formula	symmetry	case	theory	remark	result
Ca2HfZrO6	P2_1/c, No. 14	La atom occupying a Ca lattice site (La_Ca)	r²SCAN with HSE06 band edges	further charges may be stable	free-to-bound emission linewidth at 300 K (hole capture in charge state 0) 0.63 eV
Ag2TeS3	Cc, No. 9	N atom occupying a S lattice site (N_S), site 4a at 0.23 0.23 0.1	HSE06	-	E(2+/1+) - E_VBM 0.24 eV; E_CBM - E(2+/1+) 2.03 eV; E(1+/0) - E_VBM 0.62 eV; donor ionization energy (1+/0) 1.66 eV; acceptor ionization energy (0/1-) 0.69 eV; E_CBM - E(0/1-) 1.58 eV
monoclinic hafnia	P2_1/c, No. 14	Sr-S pair (Sr_Hf–S_O)	HSE06	-	metastable acceptor ionization energy (0/1-) 2.97 eV; metastable E_CBM - E(0/1-) 2.71 eV; metastable E(1-/2-) - E_VBM 2.25 eV; metastable E_CBM - E(1-/2-) 3.44 eV
diamond cubic Si	Fd-3m	F on Si's site	r²SCAN with HSE06 band edges	-	ZPL (h⁺ capture at q = 0) 0.58 eV; lattice reorganization energy λ (h⁺ capture, initial q = 0) 0.14 eV; average phonon energy for hole capture in charge state 0 35 meV; lower bound to the Huang-Rhys S factor for hole capture at a centre in charge state 0 4.0; classical hole capture barrier (q = 0) 0.35 eV; emission maximum assuming radiative hole capture by a center of charge 0 0.44 eV
Sr2CoTaO6(100)	Fm-3m, No. 225	terminated by CoTaO4 over Sr2O2, from the bulk band edges	HSE06	-	ionization potential 7.12 eV
BeZnSi2As4	I-4, No. 82	Si-on-Be antisite (Si_Be)	r²SCAN with HSE06 band edges	further charges may be stable	free-to-bound emission linewidth at 300 K (hole capture in charge state +1) 0.29 eV
orthorhombic yttrium fluoride	-	Ga_i diffusion, charge state +1	r²SCAN	-	migration barrier height along [0 1 0] 0.64 eV; upper limit of the migration energy for three-dimensional diffusion 1.26 eV
Li2(OH)I	Pnma, No. 62	F atom occupying an O lattice site (F_O)	HSE06	-	E(1+/1-) - E_VBM 2.87 eV; E_CBM - E(1+/1-) 2.58 eV
rutile titanium dioxide	-	Cl_i diffusion, charge state +1	RPA+ on r²SCAN's orbitals	this method missed its lab check	E_mig for diffusion along [0 0 1] 1.08 eV
FeGaAl(001)	Pmmm, No. 47	terminated by Al over FeGa and, on the other side, terminated by FeGa over Al	r²SCAN	-	γ_avg 1.52 J m⁻²; mean direction-averaged surface stress (tensile positive) 1.0 N/m
SrCr0.75W0.25O4	I4_1/a, No. 88	disordered solid solution	HSE06	-	theoretical bandgap 3.98 eV
Ba3Al2N4	Pnna, No. 52	neutral N vacancy (V_N), site 8e at 0.04 0.1 0.67, N-rich	r²SCAN	-	unrelaxed defect formation energy 3.83 eV; change in net magnetisation 1 μ_B
TlCuThSe3	Cmcm, No. 63	Th vacancy (V_Th), in the growth that favours it most	r²SCAN+rVV10 with HSE06 band edges	further charges may be stable	formation energy at the VBM for charge state +2 2.47 eV; formation energy at the VBM for charge state +1 2.62 eV; formation energy at the VBM for charge state 0 2.63 eV; formation energy at the VBM for charge state -3 4.40 eV; formation energy at the VBM for charge state -4 5.38 eV
Cs2MnBr4	Pnma	(100) surface, ending in Cs over 2 Br, Br, Mn and Cs	r²SCAN+U+rVV10	-	site-projected magnetic moment of the outermost Mn atoms 4.39 μ_B
h-boron nitride	-	Mg-Be pair (Mg_B–Be_B)	HSE06	the host may rearrange around Be_B–Mg_B(+1); Be_B–Mg_B(0) has rearranged away from the named sites	E(1+/0) - E_VBM 0.29 eV; donor ionization energy (1+/0) 5.26 eV
4H-SiC	P63mc	Si on C's site next to a vacancy of C	r²SCAN	Si_C–v_C(-2) can rearrange into a lower defect; Si_C–v_C can rearrange into a lower defect	binding energy (Si_C× + V_C′′ -> (Si_C-V_C)′′, isolated defects minus complex) 1.12 eV
Ba3BPS7(102)	Pnma, No. 62	terminated by 2 S over Ba2S2	r²SCAN+rVV10	-	E_surf 0.44 J m⁻²
LiFe6Ge4(10-11)	R-3m, No. 166	terminated by half a layer of Li over FeGe	r²SCAN	-	outward relaxation of surface Li atoms relative to the slab center -0.15 Å
high-temperature germanium diselenide	-	Se-on-Ge antisite (Se_Ge), site 4e at 0.16 0.5 0.3	r²SCAN+rVV10 with HSE06 band edges	further charges may be stable	ZPL (h⁺ capture at q = -2) 1.73 eV; lattice reorganization energy λ (h⁺ capture, initial q = -2) 0.41 eV; average phonon energy for hole capture in charge state -2 18 meV; classical hole capture barrier (q = -2) 1.06 eV; emission maximum assuming radiative hole capture by a center of charge -2 1.32 eV; free-to-bound emission linewidth at 300 K (hole capture in charge state -2) 0.35 eV
Sr2Si2Se5	P2_1/c, No. 14	P atom occupying a Se lattice site (P_Se), site 4e at 0.09 0.08 0.94	r²SCAN+rVV10 with HSE06 band edges	-	no. of unpaired e⁻ (charge +1) 0.00; no. of unpaired e⁻ (charge 0) 1; no. of unpaired e⁻ (charge -1) 0.00
monoclinic As2Se3	P21/c	(021) surface, ending in 2 Se over As	r²SCAN+rVV10	-	outward relaxation of surface Se atoms relative to the slab center -0.01 Å
B2AsP	P-4m2, No. 115	interstitial P (P_i)	HSE06	-	acceptor ionization energy (0/1-) 0.89 eV; E_CBM - E(0/1-) 0.91 eV
monoclinic MnSb2S4	-	neutral Mn vacancy (V_Mn), site 2a at 0 0 0, Mn-rich	r²SCAN+rVV10	-	unrelaxed defect formation energy 3.10 eV; change in net magnetisation 5 μ_B
Rb2K2OI2	I4/mmm, No. 139	I vacancy (V_I)	DD-RSH-CAM	-	E(1+/0) - E_VBM 2.52 eV; donor ionization energy (1+/0) 1.90 eV; acceptor ionization energy (0/1-) 3.74 eV; E_CBM - E(0/1-) 0.69 eV
cubic calcium fluoride	-	La-La pair (La_Ca–La_Ca)	HSE06	the host may rearrange around La_Ca–La_Ca(-1)	total magnetisation (charge state -1) 1 μ_B
Co3CuN	Pm-3m	(111) surface, ending in Co3Cu over N	r²SCAN	-	work function Φ 4.88 eV
Ti6Ga2O(111)	Fm-3m, No. 225	terminated by half a layer of O over Ti3Ga, from the bulk band edges	r²SCAN	-	ionization potential 4.50 eV
Sr3ZnAl	Cmcm	-	r²SCAN+rVV10	-	NN Sr–Al separation 3.34 Å; NN Sr–Zn separation 3.36 Å
disilicon dinitride oxide	Cmc2_1, No. 36	O vacancy (V_O)	r²SCAN with HSE06 band edges	further charges may be stable	ZPL energy for electron capture by the +2 charge state 5.07 eV; Franck-Condon shift dFC for capture of an electron by a center of charge +2 2.17 eV; average phonon energy ⟨ħω⟩ for electron trapping at a defect of charge +2 56 meV; lower bound on the HR factor for electron capture at charge +2 38.4; classical energy barrier to non-radiative electron capture by the defect in charge state +2 0.97 eV; emission peak energy for radiative electron capture in charge state +2 2.90 eV
Sc6IrO12(0001)	R-3, No. 148	terminated by 3 O over 3 O and 3 Sc	r²SCAN	-	energy of filled surface states above the top of the valence band 0.14 eV; scalar surface stress ½ Tr f (positive if tensile) 2.9 N/m
MgGa2Se2S2	R-3m	S vacancy	HSE06	further charges may be stable	E(2+/0) - E_VBM 0.95 eV; E_CBM - E(2+/0) 1.43 eV
Mn2CoGa	Imm2	(011) surface, ending in Mn over Ga	r²SCAN	-	work function Φ 3.84 eV